{"compound": "Ti in place of Si at the coincidence-lattice heterointerface of C54 TiSi₂(001) and N-terminated TiN(111)", "system": "one antisite atom per 1.38 nm², matched at 7:19 surface cells, rotated by 4.2°, TiN strained by -3.1% and -3.6%, with a the shortest axis and c the longest", "method": "r²SCAN", "remark": "this method missed its lab check; an idealized interface, with no sites tried inside the TiN; the fracture surfaces are metastable; the host has moments that may be an artifact; the conductor would break within itself first", "Rice–Wang change in the work of separation per antisite atom on the TiN fracture surface (negative if embrittling) [eV]": -1.70, "work-of-separation change per unit area with the antisite atom on the TiN fracture surface [J/m^2]": -0.20}
{"compound": "Ru(chd)(CO)3 adsorbed on Al-terminated RuAl(100) precovered with 6.2 CH3 per nm²", "system": "1.61 nm² cell, chd: 1,3-cyclohexadiene", "method": "r2SCAN+rVV10//rev-vdW-DF2", "remark": "the same calculation in rev-vdW-DF2 missed its lab check on clean surfaces", "adsorbate binding energy (negative = attractive) [eV]": -0.90, "change in adsorption energy relative to the clean surface (positive = weaker binding) [eV]": 0.28}